Calculated properties

In experiments on YPt2 (Fd-3m), the band gap is 0 eV (C15, a metal, no gap). At the DFT (PBEsol) level, YPt2 intermetallic (#227) shows a calculated bandgap energy of 0.00 eV. According to HSE06 hybrid DFT, cesium hafnium antimonide (Cs2HfSb2) (#72) has a calculated bandgap energy of 0.80 eV.